Simulation summary

Q: What does LAK on r2SCAN geometries give for rutile-phase GeO2 (space group P42/mnm) with 6.25% of the Ge atoms replaced by Mo (2.2×10²¹ cm⁻³) (periodic array of neutral dopants, at the undoped r2SCAN lattice, no spin-orbit coupling) (remark: not checked against measurements)?
A: The mean energy of the second-lowest minority-spin Mo d level in the conduction band relative to the VBM is 4.47 eV, the second-lowest minority-spin Mo d conduction-band level, bottom above the VBM is 4.35 eV, the upper edge of the second-lowest minority-spin Mo d level in the conduction band relative to the VBM is 4.57 eV, the fractional occupancy of the second-lowest Mo d-derived level in the conduction band, minority spin is 0.0 % and the fraction on Mo of the second-lowest minority-spin Mo d level in the conduction band is 70 %.